DFT results

Calculations on a complex of an O-site vacancy and B substituting for Si in alpha-quartz SiO<sub>2</sub> (P3<sub>2</sub>21) (charge 0, spin 1/2, about C1 symmetry, nucleus: O with 1 B at 1.37 Å and 1 Si at 1.62 Å, 4.02 Å from the atom with the most spin) with DFT-HSE06 yield a principal ¹⁷O hyperfine value (smallest in size) of -3.15 MHz, a principal ¹⁷O hyperfine value (middle in size) of -3.18 MHz, a principal ¹⁷O hyperfine value (largest in size) of -5.12 MHz and a core-polarization part of the isotropic ¹⁷O hyperfine coupling of 0.30 MHz.
Calculations on Au substituting for Hf in monoclinic HfO<sub>2</sub> (charge +2, spin 1/2, about C1 symmetry, nucleus: O with 4 Hf at 2.15 to 2.24 Å, 2.52 Å from the atom with the most spin) with DFT-HSE06 yield a principal ¹⁷O hyperfine value (smallest in size) of -1.05 MHz, a principal ¹⁷O hyperfine value (middle in size) of -1.15 MHz, a principal ¹⁷O hyperfine value (largest in size) of -16.0 MHz and a core-polarization part of the isotropic ¹⁷O hyperfine coupling of 3.84 MHz.
Calculations on a complex of N substituting for O and C substituting for Al in alpha-Al<sub>2</sub>O<sub>3</sub> (R-3c) (charge +1, spin 1/2, about C1 symmetry, nucleus: O with 3 Al at 1.80 to 1.93 Å, 2.49 Å from the atom with the most spin) with DFT-HSE06 (remark: this charge is never the stable one) yield a principal ¹⁷O hyperfine value (smallest in size) of -2.80 MHz, a principal ¹⁷O hyperfine value (middle in size) of -3.01 MHz, a principal ¹⁷O hyperfine value (largest in size) of -115 MHz and a core-polarization part of the isotropic ¹⁷O hyperfine coupling of 30.9 MHz.